Simulation summary

ZnZrO3 (zinc zirconate) (space group Pnma) was studied in G0W0+BSE, where its index of refraction n at a wavelength of 589 nm accounting for electron-hole attraction equals 2.243.
Within HSE06+BSE, Li2Ga2Se3Te (space group C2) is found to have an index of refraction n at a wavelength of 589 nm accounting for electron-hole attraction of 2.838.
BeSe (beryllium selenide) (space group P4/nmm) (+0.5% [100] uniaxial strain) was studied in HSE06+BSE, where its index of refraction n at a wavelength of 589 nm accounting for electron-hole attraction equals 2.519.
Ba2BiNbO6 (space group R-3) was studied in HSE06+BSE, where its index of refraction n at a wavelength of 589 nm accounting for electron-hole attraction equals 2.562.
NaGaO2 (sodium gallate) (space group I-42d) was studied in HSE06+BSE, where its index of refraction n at a wavelength of 589 nm accounting for electron-hole attraction equals 1.860.
Within HSE06+BSE, GaAlAs2O8 (space group I-4m2) is found to have an index of refraction n at a wavelength of 589 nm accounting for electron-hole attraction of 1.954.
Within HSE06+BSE, Sn2ZnMg3O8 (space group P-3m1) is found to have an index of refraction n at a wavelength of 589 nm accounting for electron-hole attraction of 2.025.
Within HSE06+BSE, LuSc3O6 (space group P3m1) is found to have an index of refraction n at a wavelength of 589 nm accounting for electron-hole attraction of 2.231.